First-principles data

- hexagonal lithium manganese borate, lead incorporated on the lithium sublattice (Pb_Li), 1/6 substitution: DSH (remark: not the ground state) calculated largest energy gap near the Fermi level 2.609 eV, calculated energy gap between occupied and unoccupied states 2.609 eV, total spin moment per cell 29 Bohr magnetons, max. atomic spin moment ms 4.466 Bohr magnetons
- monoclinic Cd2MgTe3 (Cm): PBEsol+D3(BJ) calculated largest energy gap near the Fermi level 1.187 eV, calculated energy gap between occupied and unoccupied states 1.187 eV